PtTe₂ [Pa3̄, #205] by r2SCAN meta-GGA => density 10.16 g/cm³, average nearest-neighbor distance 2.739 angstrom, a 6.652 angstrom, average nearest-neighbor distance at the 6-coordinate Pt site 2.739 angstrom [expt.: PtTe2 (CdI2 type, P-3m1): density = 9.8 g/cm³ (single crystal, slightly Pt-deficient, trace S, hydrostatic weighing)]
MnZn₆ [Cmmm, #65] by DFT (PBEsol) => density 7.297 g/cm³, average nearest-neighbor distance 2.582 angstrom, a 6.618 angstrom, b-axis lattice constant 7.897 angstrom, lattice parameter c 3.895 angstrom, first-shell ⟨d⟩ at the Zn site 2.782 angstrom
HfNi4Cd [F-43m] by r2SCAN meta-GGA => density 11.07 g/cm³, average nearest-neighbor distance 2.540 angstrom, a 6.807 angstrom, average nearest-neighbor distance at the 16-coordinate Cd site 2.853 angstrom
Ir2NiSn [P4/mmm] by DFT (PBEsol) => density 16.11 g/cm³, average nearest-neighbor distance 2.717 angstrom, a 3.927 angstrom, lattice parameter c 3.756 angstrom, average nearest-neighbor distance at the 12-coordinate Ir site 2.737 angstrom
SrMnZn3 [Pm-3m] by r2SCAN meta-GGA (remark: not the ground state) => density 4.938 g/cm³, average nearest-neighbor distance 2.624 angstrom, a 4.847 angstrom, average nearest-neighbor distance at the 2-coordinate Zn site 2.424 angstrom
Rb2TeCl4Br2 [I4/mmm] by HSE06 hybrid DFT => density 3.308 g/cm³, average nearest-neighbor distance 2.842 angstrom, a 7.515 angstrom, lattice parameter c 10.67 angstrom, average nearest-neighbor distance at the 12-coordinate Rb site 3.764 angstrom
BaEr2PdO5 [Immm] by DFT (PBEsol) => density 8.655 g/cm³, average nearest-neighbor distance 2.216 angstrom, a 3.915 angstrom, b-axis lattice constant 5.692 angstrom, lattice parameter c 11.33 angstrom, average nearest-neighbor distance at the 2-coordinate Pd site 1.958 angstrom
Ir₄NiCu [P3m1, #156] by r2SCAN meta-GGA => density 18.34 g/cm³, average nearest-neighbor distance 2.611 angstrom, a 2.701 angstrom, lattice parameter c 12.76 angstrom, average nearest-neighbor distance at the 12-coordinate Ir site 2.679 angstrom